Calculated properties

At the PET-MAD-S 1.6+D3(BJ) (machine-learned potential) level, a neutral Cu interstitial (Cu_i) in B2Te5 [I4/m] (supercell of 28 atoms, under tellurium-rich conditions) shows a defect formation energy of 0.30 eV.